Calculated properties

PBEsol gives BSb (space group P42/mnm) a calculated band gap of 0.56 eV.
HSE06 predicts that Ca2Ni3As (space group R-3m) has a calculated band gap of 0.00 eV.